First-principles data

- Ti_Mo substitution at the coincidence-site-lattice interface between tetragonal MoSi2(110) and bcc Ta(110), lowest-energy site, 1 solute per 1.06 nm², 3:7 coincidence of surface cells, 24.7° rotation, Ta strained 1.4% and -3.1%: r²SCAN (remark: an idealized interface, with no sites tried inside the Ta) shortest Ti-Si distance from the solute 2.60 Å, shortest Ti-Ta distance from the solute 2.70 Å, shortest Ti-Mo distance from the solute 3.07 Å, atoms-in-molecules (AIM) charge of the Ti solute atom 1.16 e, magnetic moment of the Ti solute (Hirshfeld) 0.00 Bohr magnetons, V_Vor(Ti solute) 14.1 Å³